Task: estimate the HSE06 result for C on S's site next to a vacancy of S in 2H-MoS2 (space group P63/mmc) (2H polytype, at the measured lattice, charge -1, Cs but nearly C3v symmetry).
Answer: ⟨d(C–Mo)⟩ over 3 Mo neighbors of the defect C 1.958 Å